First-principles data

| formula | space group | system | theory | remark | result |
|---|---|---|---|---|---|
| Br on Se's site in free-standing monolayer InSe | - | - | r²SCAN+rVV10 | such values missed their lab check | E(-/+) - E_VBM 1.70 eV; E_CBM - E(-/+) 0.37 eV; vacuum-referenced (+1/-1) charge transition level -4.57 eV |
| alpha-tellurium dioxide | P41212 | Se_O | G₀W₀@r²SCAN + r²SCAN relaxation energies | the host's gap may be too narrow; not converged with the cell's size; not checked against measurements | E(0/2+) - E_VBM 1.62 eV |
| ScAl7N8 | Cm | Bi on Al's site, an ordered alloy, on the 2a site with 4 N neighbours at a mean 1.91 Å | DD-RSH-CAM | spin-orbit coupling matters here, and is left out | E(+/2+) - E_VBM 2.38 eV; E_CBM - E(+/2+) 3.62 eV; E(0/+) - E_VBM 2.93 eV; donor ionization energy (0/+) 3.08 eV |
| 4H-silicon carbide | - | V_Si–F_i complex, Si_h site, net magnetic moment 0 μB when the charge is +1 and 1 μB when it is 0 | DFT-r2SCAN | the same atoms are lower as another defect; the spin is unsure; this method missed its lab check | E(0/+) - E_VBM 0.02 eV; donor ionization energy (0/+) 2.58 eV |
| cadmium telluride (CdTe) | - | Sb_Cd | r²SCAN+rVV10 with HSE06 band edges + a polaron self-interaction correction | spin-orbit coupling matters here, and is left out | E(0/+) - E_VBM 1.19 eV; donor ionization energy (0/+) 0.38 eV |
| Mn adatom on free-standing monolayer 2H-WSe2 | - | - | dielectric-dependent range-separated hybrid r²SCAN | such values missed their lab check | E(0/+) - E_VBM 1.69 eV; donor ionization energy (0/+) 0.88 eV; vacuum-referenced (+1/0) charge transition level -4.07 eV |
| additional magnesium atom in an a-C:H matrix with 36 atomic percent hydrogen | - | most stable site in each amorphous cell, cell-averaged | r²SCAN+rVV10 on r²SCAN geometries | not checked against measurements; the glass is a bond-switching model; charge or spin leaves the guest in some cells; inside a band | E(+/2+) - E_VBM -0.44 eV |
| hafnon (hafnium silicate) | - | K_Si | G₀W₀@r²SCAN + r²SCAN relaxation energies | the host's gap may be too narrow; the carriers probably lie mostly on the host's atoms; not converged with the cell's size; not checked against measurements | E(2+/3+) - E_VBM 1.53 eV; E(+/2+) - E_VBM 1.41 eV |
| indium phosphide (InP) | - | Pd_In, charge-state-specific ground-state geometry | DFT-HSE06 | the spin is unsure | acceptor ionization energy (-/0) 0.71 eV; pressure derivative of the (0/-1) level position above the valence-band maximum -3 meV/GPa; pressure derivative of the (0/-1) level depth below the conduction-band minimum 92 meV/GPa |
| ferroelectric LiNbO3 | R3c | Mn on Li's site | r²SCAN with HSE06 band edges | less sure for a partly filled d or f shell; an unsure finite-size correction; the carriers may be the host's own; a charge may not be stable; the host's gap is unsure; this method missed its lab check | E(5+/6+) - E_VBM 0.46 eV; E_CBM - E(5+/6+) 4.57 eV |
| C | Fd-3m | B on C's site next to interstitial C, in its lowest form at each charge | DFT-HSE06 | the spin is unsure | acceptor ionization energy (-/0) 2.39 eV; pressure derivative of the (0/-1) level position above the valence-band maximum 7 meV/GPa; pressure derivative of the (0/-1) level depth below the conduction-band minimum -2 meV/GPa |
| α-bismuth telluride | - | W_Bi | DFT-HSE06 | spin-orbit coupling matters here, and is left out; less sure for a partly filled d or f shell; a charge may not be stable; this method missed its lab check | E(+/3+) - E_VBM 0.02 eV; E_CBM - E(+/3+) 0.84 eV |
| isolated Ga atom dissolved in a-SiO2 (OH:Si = 1:6) | - | most stable site in each amorphous cell, cell-averaged | DD-PBE0 on r²SCAN geometries | not checked against measurements; the glass is a bond-switching model | E(+/3+) - E_VBM 3.42 eV; E(0/+) - E_VBM 7.31 eV |
| rutile SnO2 | P42/mnm | Mn on Sn's site, net spin 3 μB at charge 0 and 4 μB at charge -1 | DD-r²SCAN | - | acceptor ionization energy (-/0) 2.68 eV; E_CBM - E(-/0) 1.31 eV |
| GaAl3P4 | P-43m | Pd_i, chemically ordered alloy | G₀W₀@r²SCAN + r²SCAN relaxation energies | a lower state may be missing; less sure for a partly filled d or f shell; a charge may not be stable; not converged with the cell's size; not checked against measurements | E(0/+) - E_VBM 0.07 eV |
| wurtzite AlN | P63mc | C on Al's site, net spin 1 μB at charge -2 and 0 μB at charge -3, in a metastable form at charge -2 | DFT-HSE06 | one charge is never the lowest (negative U) | E(3-/2-) - E_VBM 4.60 eV; E_CBM - E(3-/2-) 1.00 eV |